First-principles data

r2SCAN+rVV10 predicts that the reaction Ta-O + H2 → Ta-H + H-O of one molecule with one Ta-O bond in non-crystalline Ta2O5 (at one 2.05 Å bond picked as typical, with the attacked Ta bonded to 6 O, and the leaving O to 3 Ta at angles of 108° and 124° to the bond, at the transition state) (remark: a learned potential made the glass; reducing the cations instead may be far more favourable; the attacked bond doesn't fully break; a higher saddle may lie on the way) has a Ta–O distance (attacked atom to leaving atom) of 2.39 Å, a Ta–H distance (attacked atom to the molecule's attacking atom) of 1.95 Å, a H(attacking)–H(transferred) distance of 1.07 Å and a distance between the leaving-group oxygen and the transferring hydrogen of 1.13 Å.
HSE predicts that Se_ad on free-standing ML h-BN (remark: such sites, shapes and spins missed their lab check) has an overall spin moment when the charge is -1 of 1 Bohr magnetons, a Se–B bond length to the nearest neighbor (q = -1) of 2.24 Å and a Bader charge of the Se atom in charge state -1 of -0.61 e.
B2GP-PLYP-D3(BJ)//ωB97X-D3(BJ) predicts that the gas-phase dissociative ionization e⁻ + MoCp(OH)2 → MoCp(OH)⁺ + OH + 2 e⁻ (remark: not checked against measurements; a ground state's spin is unsure) has a reaction threshold energy from thermochemistry at 0 K of 9.79 eV.
RPBE//rev-vdW-DF2 predicts that Sc(CH3NCH2) adsorbed on Al3Sc(111) exposing both Al and Sc atoms (remark: the same calculation in rev-vdW-DF2 missed its lab check) has a formation energy relative to Sc(s), CH4(g), NH3(g) and H2(g) of 2.14 eV.